Simulation summary

α-cristobalite SiO2(101) surface with 4.9 single silanol groups/nm², reaction Ga-O-H* + GaMe3 → Ga-O-GaMe2* + CH4 (next cycle's ligand exchange; following O-H* + GaMe3 → O-GaMe2* + CH4 and then O-GaMe2* + H2O → O-GaMe(OH)* + CH4 and then O-GaMe(OH)* + H2O → O-Ga(OH)2* + CH4; the grafted Ga is bonded to one O and one OH of the surface), 1.63 nm² supercell by HSE06-D3(BJ)//r²SCAN+rVV10 (remark: the starting surface has a lower form) -> slab ε_LUMO referenced to the vacuum level (after the step, any evolved gas removed) -1.39 eV